DFT results

Formula, System, Functional, Cl 3p share of the extra electron's orbital in the rearranged anion [%], Ge 4s share of the extra electron's orbital in the rearranged anion [%], Ge 4p share of the extra electron's orbital in the rearranged anion [%], O 2p share of the extra electron's orbital in the rearranged anion [%], Root-mean-square radius of the extra electron's orbital in the rearranged anion [Å]
gaseous GeCl3(dmae), name: trichloro(2-dimethylaminoethoxy)germane, ωB97M-V//ωB97X-D3(BJ), 42, 30, 13, 4, 2.3